Computed values

ZnBeTe2 (space group Cm)
functional: r²SCAN+rVV10
band gap pressure coefficient: -36.8 meV/GPa
theoretical band gap volume deformation potential: 2.07 eV
bulk modulus B: 56.4 GPa

Bi3AsS6 (space group #11)
functional: r²SCAN+rVV10
band gap pressure coefficient: 24.6 meV/GPa
theoretical band gap volume deformation potential: -0.71 eV
theoretical derivative of the smallest direct gap with respect to ln V: -0.12 eV
bulk modulus B: 28.7 GPa

NaPO3NH3 (space group #173)
functional: DFT-r2SCAN
band gap pressure coefficient: 121 meV/GPa
theoretical band gap volume deformation potential: -4.90 eV
theoretical derivative of the smallest direct gap with respect to ln V: -4.90 eV
bulk modulus B: 40.5 GPa

BaSn2O3 (space group #74)
functional: DFT-r2SCAN
band gap pressure coefficient: -99.0 meV/GPa
theoretical band gap volume deformation potential: 3.08 eV
theoretical derivative of the smallest direct gap with respect to ln V: 5.78 eV
bulk modulus B: 31.1 GPa

CaReO4Cl·2H2O (space group #63)
functional: DFT-r2SCAN
band gap pressure coefficient: 43.1 meV/GPa
theoretical band gap volume deformation potential: -1.66 eV
theoretical derivative of the smallest direct gap with respect to ln V: -2.30 eV
bulk modulus B: 38.5 GPa

RuSeS (space group Fdd2)
functional: DFT-r2SCAN
band gap pressure coefficient: 10.5 meV/GPa
theoretical band gap volume deformation potential: -1.58 eV
theoretical derivative of the smallest direct gap with respect to ln V: -3.18 eV
bulk modulus B: 151 GPa

Dy2V2O7 (space group Fd-3m)
functional: r²SCAN+U
remark: 4f levels left out; 4f moments left out
band gap pressure coefficient: -1.6 meV/GPa
theoretical band gap volume deformation potential: 0.34 eV
theoretical derivative of the smallest direct gap with respect to ln V: -0.19 eV
relative change in magnetic moment per unit volumetric strain, (dM/M)/(dV/V): 0.50
bulk modulus B: 216 GPa

C10H4O9Sr2 (space group #15)
functional: r²SCAN+rVV10
band gap pressure coefficient: -32.5 meV/GPa
theoretical band gap volume deformation potential: 1.59 eV
theoretical derivative of the smallest direct gap with respect to ln V: 1.54 eV
bulk modulus B: 48.8 GPa